Calculated properties

- 24R-SiC: HSE06 computed widest gap near the Fermi level 2.615 eV, computed gap between filled and empty levels 2.615 eV [measured: band gap 2.73 eV (24R)]
- monoclinic Ga4Ba3Si2 [#12], neutral Si vacancy, 27 atoms per supercell: PBEsol density of states within about 0.4 eV of the Fermi level 0.584 states/eV per atom
- orthorhombic Sn2CaS5 [#59], neutral S vacancy (4-fold site), 32-atom supercell, referenced to the pure elements: rVV10 formation energy 1.7 eV
- La3ZnO [Imma], neutral O vacancy, 30-atom cell, from the pure elements: LDA (remark: doubtful: it includes the strain energy of another functional's geometry) formation energy 7.0 eV
- EuRhAl4Ge2 [P4/mmm]: PBEsol density of states within about 0.4 eV of the Fermi level 0.649 states/eV per atom, spin polarisation near the Fermi level 64.18 %, largest spin moment on one atom 6.528 μB
- (111) L12 Pt3Cr surface, thickness t = 4.5 Å: r2SCAN (remark: doubtful) work function 5.2 eV
- monoclinic CaB2S4 [#9], neutral B vacancy (3-fold site), 42 atoms per supercell: PBEsol net spin moment of the cell 1 μB
- triclinic CrTi3Zr2N6 [#2], substitutional Hf impurity at the Zr site, sublattice concentration 1/4: HSE06 density of states within about 0.4 eV of the Fermi level 0.291 states/eV per atom, spin polarisation near the Fermi level -16.79 %, net spin moment of the cell 3.728 μB, largest spin moment on one atom 2.461 μB
- trigonal Ga3AuSc2 [#156]: HSE06 (remark: doubtful: it includes the strain energy of another functional's geometry) formation energy -0.7 eV/atom
- TiV2Ru [F-43m], (110) surface, 8.5 Å film: HSE06 computed band gap 0.0 eV
- Ti4PdAu [P4/mmm]: HISS density of states within about 0.4 eV of the Fermi level 0.419 states/eV per atom
- rhombohedral MoBaF6 [#148], substitutional Cr impurity at the Mo site, sublattice concentration 1/4: r2SCAN (remark: doubtful: the run may have ended in a false, metastable or unconverged electronic or spin state) substitution energy -1.4 eV
- (010) monoclinic Y4N2Te3 surface [#12], thickness t = 6.1 Å: HLE16 ionization potential 4.8 eV
- chalcopyrite GaCuTe2 [#122], substitutional Mn impurity at the Cu site, sublattice concentration 1/8: r²SCAN+rVV10 net spin moment of the cell 4.074 μB, largest spin moment on one atom 4.241 μB
- orthorhombic Ca2CdAsBi [#36]: MACE-MPA-0 (machine-learned potential) lowest optical phonon at the zone centre (negative if imaginary) 36.57 cm⁻¹
- monoclinic NbTaY6O14 [#12], neutral O vacancy (site 1 of 5), 44-atom supercell, referenced to the pure elements: PBEsol formation energy 5.6 eV